GGA-PBEsol predicts that ScHfRuIn (space group P4mm, no. 99) (remark: without LO-TO splitting) has a highest Γ-point phonon frequency of 254 cm-1.
vdW-DF3-opt2 predicts that La₄CuO₇ (space group C2/m, no. 12) has a density of states within about 0.4 eV of the Fermi energy of 0.063 states/eV per atom.
PBE0 predicts that In5P4Sb (space group I-4m2) (+0.75% uniaxial strain along [001]) has a calculated VBM–CBM gap of 1.3 eV.
TASK predicts that Ti₃S₂Se₂Te₂ (space group P3m1, no. 156) has a density of states within about 0.2 eV of the Fermi energy of 0.298 states/eV per atom.
r²SCAN gives CsCl-type CoSi (space group Pm-3m, no. 221) (uniaxially strained by +0.5% along [111]) a mean atomic volume of 11 Å3/atom.
mBJ gives MgNbVO₆ (space group Cm, no. 8) a harmonic mean of the directional hole effective masses of 2.634 m0.
r²SCAN gives Sr2Ca3Ir2 (space group C2/m) a Debye temperature from elastic wave velocities of 195.5 K.
HSE06+D3 predicts that HfTiS₃Se (space group Pm, no. 6) (+1.5% (100) biaxial strain, out-of-plane dimension fixed) has a calculated Eg (direct) of 1.109 eV, a strain energy of 4.321 meV atom⁻¹ and a half-trace of the in-plane stress tensor (compression negative) of 2.389 GPa.
r²SCAN gives TiNbMoCu (space group Pmmm) (+1.5% biaxial strain in the (001) plane) a mean atomic volume of 16 Å3/atom.
GGA-PBEsol gives Y₂Pt₄ZnGa₃ (space group P-4m2, no. 115) a mean atomic volume of 18 Å3/atom.
B3PW91 predicts that HfTi₃Si₂C₆ (space group P3m1, no. 156) (uniaxially strained by +0.8% along [11-20]) has a calculated Eg (direct) of 1.895 eV.
GGA-PBEsol gives LiSmPd₂P₂ (space group P-3m1, no. 164) (uniaxially strained by -1.2% along [1-100]) a mean atomic volume of 16 Å3/atom.
GGA-PBEsol predicts that VCo3 (space group Pm-3m) (+2.4% biaxial strain in the (001) plane, other dimensions held) has a density of states within about 0.2 eV of the Fermi energy of 0.905 states/eV per atom, an avg. Fermi velocity vF of 2.635 10⁵ m/s, a strain energy of 22.41 meV atom⁻¹ and a half-trace of the in-plane stress tensor (compression negative) of 13.52 GPa.
r²SCAN predicts that CrPt₅ (space group Pm, no. 6) has a calculated VBM–CBM gap of 0.0 eV.
r²SCAN+rVV10 gives La₂AgGa (space group Fm-3m, no. 225) a density of states within about 0.2 eV of the Fermi energy of 0.898 states/eV per atom and an avg. Fermi velocity vF of 2.576 10⁵ m/s.
HSE06 predicts that MgZn₆Te₇ (space group R3m, no. 160) ((11-20) in-plane biaxial strain of +2.25%) has a calculated VBM–CBM gap of 2.0 eV.
rVV10 gives CH₇N₇O₄ (space group Pc, no. 7) ((001) in-plane biaxial strain of -2%) a strain energy of 0.396 meV atom⁻¹ and a half-trace of the in-plane stress tensor (compression negative) of -0.365 GPa.
PET-OMat-S (machine-learned potential) gives Mn₃Pt₅ (space group P2/m, no. 10) a mean atomic volume of 15 Å3/atom.
HSE06 predicts that Ga₃Al₂P₄Sb (space group R3m, no. 160) has a lowest photon energy hν with α ≥ 10 μm⁻¹ of 2.967 eV, a reflectivity at 589 nm of 28.70 %, an index of refraction at 589 nm of 3.307, an extinction coefficient at 589 nm of 0.021, an index of refraction at 193 nm of 1.780 and an extinction coefficient at 193 nm of 2.939.
HSE12s predicts that Y₅HfN₆ (space group C2/m, no. 12) (P = 5 GPa) has a density of states within about 0.4 eV of the Fermi energy of 0.107 states/eV per atom.
GGA-PBEsol gives CsCr₅S₈ (space group C2/m, no. 12) (P = 0.5 GPa) a total magnetic moment per atom of 1.1 μ_B/atom.
LDA gives Fe₄RhGa₅ (space group P4/mmm, no. 123) a formation enthalpy of -0.3 eV per atom.
r²SCAN-L predicts that WSnS4 (space group Pmmn) has a density of states within about 0.4 eV of the Fermi energy of 0.329 states/eV per atom.
RPA@r²SCAN predicts that wurtsalt ZnZrN₂ has a formation enthalpy of -1.0 eV per atom.